First-principles data

At the PET-OMat-S+D3(BJ) (machine-learned potential) level, Al2BaS2Se2 (Cccm) shows a volume of 26.9 Å³ per atom.

At the CAM-B3LYP level, MnBeZn2O4 (I-42m) shows a lowest optical phonon at the zone centre (negative if imaginary) of 164.6 cm⁻¹.

At the PBEsol level, LuSeO3F (P21/m) shows a volume of 15.8 Å³ per atom.

At the TM level, SnSiGe2 (R3m) shows a density of states within about 0.2 eV of the Fermi level of 0.061 states/eV per atom.